Calculated properties

Ba₄SrLa₃Te₈ [R3̄m]
functional: r2SCAN+rVV10
worst-axis resistivity scaling figure of merit ρ0 × λ: 30.8 ×10⁻¹⁶ Ω m²

Rh3Bi2As [Cmc21]
functional: r2SCAN meta-GGA
ΔHf: -0.33 eV atom⁻¹

Ba₂Sc₂Sb₂S [I4/mmm]
functional: r2SCAN+rVV10
DOS at EF: 0.94 per eV per atom

Ti₄Ru₃Pt [Pmmm]
functional: r2SCAN meta-GGA
elastic stiffness C44: 61.4 GPa
elastic stiffness C55: 87.1 GPa
elastic stiffness C66: 85.7 GPa